We ran DFT (PBE) on the (100) surface of Y2Sc3N5 (C2/m) (4.8 Å thick film) and found that its mean distance to the nearest neighbour is 2.072 Å, its distance between the film's outermost nuclei is 3.388 Å and its shortest distance between two atoms is 2.040 Å. When Sn_Y in TlYS2 (R-3m) (with 14.3% tin) is calculated with DFT (r2SCAN), the lattice constant a is 4.015 Å, the lattice constant c is 22.43 Å, the mean distance from the doped site to its 6 nearest neighbours is 2.725 Å and the change in volume per atom is -0.452 %.